Calculated properties

At the rev-vdW-DF2 level, the ruthenium aluminum silicide Ru₂AlSi (Fm-3m, cubic) shows an energy of formation of -0.6 eV per atom.